{"compound": "PbPt8", "space_group": "R-3m", "system": "(0001) facet", "method": "r2SCAN meta-GGA", "surface energy σ [J/m²]": 0.78}
{"compound": "Al4NiBeO8", "space_group": "P63mc", "system": "(11-20) facet", "method": "r2SCAN+U", "surface energy σ [J/m²]": 1.87}
{"compound": "normal spinel Al2MgO4", "system": "(311) facet", "method": "r2SCAN+rVV10", "remark": "may be polar", "surface energy σ [J/m²]": 2.23, "expt.": "Al2MgO4 (spinel, Fd-3m): mean surface energy = 1.8 J/m² (surface enthalpy, derived indirectly, oxide melt solution calorimetry)"}
{"compound": "ordered In0.5Al0.5Bi", "space_group": "I-42d", "system": "(110) facet", "method": "r2SCAN+rVV10", "surface energy σ [J/m²]": 0.50}